First-principles data

We ran PBE0 on SnTeS4 (P2/m) and found that its calculated band gap is 1.98 eV. When YPSe4 (P-1) (under 0.5 GPa) is calculated with HSE06+D3, the calculated band gap is 2.11 eV.